{"formula": "cesium lithium iodide (Cs2Li3I5)", "sg": "C2/m", "xc": "RS-DDH+SOC", "computed band gap [eV]": 5.6}
{"formula": "SrPtO3", "sg": "P63mc", "xc": "HSE06", "computed band gap [eV]": 3.8}
{"formula": "In2Au4AsBi", "sg": "Fmmm", "case": "on the lattice of In2Au4SbBi", "xc": "r²SCAN", "computed band gap [eV]": 0.0}
{"formula": "scandium copper selenide (ScCuSe2)", "sg": "P-421m", "xc": "r²SCAN", "computed band gap [eV]": 1.0}
{"formula": "half-Heusler ZrNiGe", "sg": "F-43m", "case": "+3% biaxial strain in the (001) plane, other dimensions held", "xc": "HSE06", "computed band gap [eV]": 0.6}
{"formula": "potassium lithium arsenide (KLi2As)", "sg": "Pmmn", "xc": "rVV10", "computed band gap [eV]": 0.6}
{"formula": "MgGeAs2", "sg": "I-42d", "xc": "LAK", "computed band gap [eV]": 1.3}
{"formula": "magnesium zinc sulfide (Mg3ZnS4)", "sg": "P4/mmm", "xc": "HSE06@PBE", "computed band gap [eV]": 2.0}
{"formula": "hafnium tin platinum sulfide (Hf2SnPtS8)", "sg": "P3m1", "xc": "rVV10", "computed band gap [eV]": 0.7}
{"formula": "intermetallic HfPtGa", "sg": "P63/mmc", "xc": "HSE06", "computed band gap [eV]": 0.0}
{"formula": "VW", "sg": "Pm-3m", "case": "1 + 1 superlattice", "xc": "HSE06", "computed band gap [eV]": 0.0}
{"formula": "magnesium aluminum telluride (MgAl2Te4)", "sg": "P4/nbm", "xc": "WC", "remark": "doubtful: the gap is so narrow that the bands may be crossed or inverted", "computed band gap [eV]": 0.0}
{"formula": "InGaSeTe", "sg": "P3m1", "case": "biaxial ε∥ = -1.5%, (0001) plane", "xc": "LDA", "computed band gap [eV]": 0.2}
{"formula": "PbZrP2O8", "sg": "P-3m1", "xc": "PBEsol", "computed band gap [eV]": 4.0}
{"formula": "TiRhAg2Al8", "sg": "P422", "case": "on the lattice of TiRhCu2Al8", "xc": "PBEsol+DMFT", "computed band gap [eV]": 0.0}
{"formula": "indium aluminum antimonide (InAlSb2)", "sg": "P3m1", "case": "biaxial ε∥ = -1.5%, (0001) plane", "xc": "r²SCAN+rVV10", "computed band gap [eV]": 0.8}
{"formula": "potassium silver gold chloride (K3Ag2AuCl6)", "sg": "C2/m", "xc": "HSE06", "computed band gap [eV]": 4.9}
{"formula": "yttrium gallium aluminum nitride (Y2Ga2AlN5)", "sg": "R-3m", "case": "in the unit cell of Y2Sc2AlN5", "xc": "LDA", "computed band gap [eV]": 0.8}
{"formula": "zirconium molybdenum titanium silicide (Zr2MoTiSi4)", "sg": "Pm", "xc": "r²SCAN", "computed band gap [eV]": 0.0}
{"formula": "half-Heusler TaRhSn", "case": "biaxial ε∥ = +4.5%, (001) plane", "xc": "HSE06", "computed band gap [eV]": 1.2}
{"formula": "SrMn2Sb2", "sg": "P-3m1", "xc": "HISS", "remark": "not the ground state; doubtful: it relaxed to a cell whose proportions differ from the given one's by over 8%", "computed band gap [eV]": 0.4}
{"formula": "SrSbO2Cl", "sg": "Cmcm", "xc": "r²SCAN+D3(BJ)-ATM", "computed band gap [eV]": 3.6}
{"formula": "HgZn2SSe2", "sg": "P3m1", "xc": "MS-B86bl", "computed band gap [eV]": 0.3}
{"formula": "zinc silicide (ZnSi)", "sg": "R-3m", "xc": "WC", "computed band gap [eV]": 0.0}